1. a-InGaZnO4 (cooling rate 3 K/ps), Ga atom (with a share of the trapped electrons; neighbours O at 1.86, 1.89 and 2.14 Å; nearest metal Zn at 2.49 Å; 1.63 Å from the defect) at an O vacancy (charge 0; the missing O was bonded to 1 In, 1 Ga and 2 Zn; nearest metals Ga at 1.6 Å, Zn at 1.9 Å, Zn at 2.5 Å, In at 2.5 Å and Ga at 3.5 Å): LAK on r²SCAN geometries (remark: such values missed their lab check; a learned potential made the glass) ⁷¹Ga quadrupolar coupling constant C_Q 27.4 MHz, ηQ 0.53
2. amorphous In-Ga-Zn oxide (In:Ga:Zn = 1:2:1), Ga atom (bonded to 4 O; 2.55 Å from the defect) (the lower in coupling of 2 such) at interstitial H (charge +1; as a hydroxyl; nearest metals Ga at 2.5 Å, Ga at 2.5 Å, In at 2.6 Å, Ga at 2.9 Å and Ga at 3.3 Å): r²SCAN (remark: such values missed their lab check; a learned potential made the glass) ⁷¹Ga quadrupolar coupling constant C_Q -16.9 MHz, ηQ 0.28
3. amorphous In-Ga-Zn-O (In:Ga:Zn = 1:3:2), Ga atom (bonded to 5 O at 1.83 to 2.14 Å), quenched, defect-free, sample ID 7: HSE06 on r²SCAN geometries (remark: such values missed their lab check; a learned potential made the glass) ⁷¹Ga quadrupolar coupling constant C_Q 22.3 MHz